First-principles data

Cu substituting for Si at the Σ3 (112)[1-10] symmetric tilt grain boundary in fluorite CoSi2, one solute atom per 1.04 nm² | RPBE (remark: not checked against measurements) | segregation energy from a substitutional site in bulk CoSi2 (negative if bound) (most stable site) -1.06 eV
substitutional B on the Si site at the Si-terminated CoSi2(111)/Ti(0001) coincidence interface, solute on the most compressed Si position, 1 solute per 0.86 nm² of interface area, 7:12 surface unit-cell matching, 10.9° relative rotation, Ti strains -2.2% and -2.2% | DFT (r2SCAN) (remark: not checked against measurements; an idealized interface, with no sites tried inside the Ti; the partner has distorted; may depend strongly on the coverage; the host has moments that may be an artifact; the interface was relaxed in a higher electronic state) | segregation energy from a substitutional site in bulk CoSi2 (negative if bound) -1.25 eV
Al substituting for Co at the coincidence interface of Si-terminated CoSi2(111) with N-terminated wurtzite AlN(000-1), solute at an Co site, 1.1 Å from the interface plane, 1.10 nm² of interface per solute atom, matching 9:13 surface unit cells, rotated 13.9°, AlN at 0.7% and 0.7% strain | DFT (r2SCAN) (remark: not checked against measurements; an idealized interface, with no sites tried inside the AlN) | segregation energy from a substitutional site in bulk CoSi2 (negative if bound) -1.55 eV
substitutional W on the Si site at the Si-terminated CoSi2(111)/Ru(0001) coincidence interface, one impurity atom per 0.86 nm², near-coincidence match of 7:13 surface cells, in-plane rotation 5.2°, misfit accommodated by straining the ruthenium 2% and 2% | DFT (PBEsol) (remark: not checked against measurements; an idealized interface, with no sites tried inside the Ru) | segregation energy from a substitutional site in bulk CoSi2 (negative if bound) (most stable site) -0.03 eV
Zn substituting for Co at the coincidence interface of Si-terminated CoSi2(111) with Ta-terminated WC-type TaN(0001), substituting for Co 1.1 Å from the interface plane, one solute atom per 0.86 nm², matched at 7:12 surface cells, rotated by 10.9°, TaN strained by -2.2% and -2.2% | DFT (r2SCAN) (remark: not checked against measurements; an idealized interface, with no sites tried inside the TaN) | segregation energy from a substitutional site in bulk CoSi2 (negative if bound) -0.08 eV
Cl substituting for Co at the coincidence interface of Si-terminated CoSi2(111) with bcc Ta(110), substituting on the most open Co site, one solute atom per 1.22 nm², matched at 5:8 surface cells, rotated by 24.7°, Ta strained by 0.5% and -1.5% | DFT (r2SCAN) (remark: not checked against measurements; an idealized interface, with no sites tried inside the Ta; the solute relaxes over 1 Å off that site) | segregation energy from a substitutional site in bulk CoSi2 (negative if bound) -0.69 eV
Si-site Ag at the coincidence heterointerface of CoSi2(111) (Si termination) with Si3N4(0001) (β phase), solute replacing the most open Si atom, one per 0.49 nm², 4:1 surface-cell coincidence, 0° rotation, strain on Si3N4 -1.2% and -1.2% | DFT (r2SCAN) (remark: not checked against measurements; an idealized interface, with no sites tried inside the Si3N4; depends on the coverage, as the cell is narrow) | segregation energy from a substitutional site in bulk CoSi2 (negative if bound) -0.24 eV